{"compound": "monoclinic HfO₂", "space_group": "P2₁/c", "system": "S-for-O substitution adjacent to a C-for-O substitution (SO–CO), charge -1, spin 1/2, on the O site with 4 Hf at a mean 2.20 Å and the O site with 3 Hf at a mean 2.08 Å, about C1 symmetry, nucleus: O with 3 Hf at 2.02 to 2.18 Å, 4.25 Å from the atom with the most spin", "method": "DFT-HSE06", "remark": "this charge is never the stable one", "principal ¹⁷O hyperfine value (smallest in size) [MHz]": -3.55, "principal ¹⁷O hyperfine value (middle in size) [MHz]": -3.60, "principal ¹⁷O hyperfine value (largest in size) [MHz]": -9.30, "core-polarization part of the isotropic ¹⁷O hyperfine coupling [MHz]": 1.44}